Computed values

| Crystal | Space group | Method | Rigidity modulus [GPa] | Elastic modulus (E) [GPa] |
|---|---|---|---|---|
| LiPbB5O10 | P21/c | r2SCAN meta-GGA | 55 | 136 |
| Cu5O5N | P-1 | r²SCAN+U+rVV10 | 21 | 58 |
| GeIrO4 | Cmmm | r2SCAN meta-GGA | 117 | 306 |
| Sc6V13C18 | R-3 | r2SCAN meta-GGA | 173 | 420 |
| CsDyS2 | P63/mmc | r²SCAN+rVV10 | 29 | 72 |
| Mg3ZnN2F2 | Imm2 | r²SCAN+rVV10 | 71 | 178 |
| copper germanium telluride | Cc | r²SCAN+rVV10 | 26 | 68 |
| Sr3BiI3 | Pm-3m | r²SCAN+rVV10 | 16 | 40 |